Computed values

PBE predicts that a sheet of GeBi2Te4 (+2% uniaxial strain along a shortest lattice vector, other dimensions held) (remark: doubtful: the gap is so narrow that the bands may be inverted) has a mean electron effective mass of 0.09 electron masses.